First-principles data

Al3P2As (Imm2); DFT (LDA); hole mass (harmonic mean over directions) 0.342 m_e; shear modulus (Hill average) 44.91 GPa; Young's modulus (Hill average) 114.5 GPa; Poisson's ratio (Hill average) 0.275; Vickers hardness (empirical estimate) 6.781 GPa
CuHg2AlSe4 (I-4); GW (G0W0 from r2SCAN); theoretical band gap 0.3 eV
Ti2ZrN3 (P-6m2, No. 187); DFT-PBEsol; density of states within about 0.4 eV of the Fermi level 0.338 states/eV per atom; shear modulus (Hill average) 146.5 GPa; Young's modulus (Hill average) 374.0 GPa; elastic constant C11 526.9 GPa; elastic constant C12 156.1 GPa; elastic constant C13 134.0 GPa
PtN2O2 (R-3m, No. 166); HSE06+D3; theoretical band gap 3.4 eV